A surface W atom (bonded to 10 W, and to F of the adsorbate; level with the adsorbate-free surface's top heavy atom; one of 4 alike) beside reacted NF3 (split into N (on W) and 3 × F (on W)) on clean W(110) surface (surface concentration Γ = 0.88 nm⁻²) was studied in r²SCAN on r²SCAN+rVV10 geometries (remark: other products may be lower), where its Bader charge on W in the ground state equals 0.20 e, its W Bader charge (core-hole state, incl. hole charge) equals -0.36 e and its full span of initial-state W 4f7/2 XPS shifts within the set of like atoms (highest − lowest) equals 0.13 eV.